First-principles data

crystal	theory	remark	magnetic moment [μB per atom]
hexagonal Ho₂O₃	DFT (r2SCAN)	not the ground state	1.60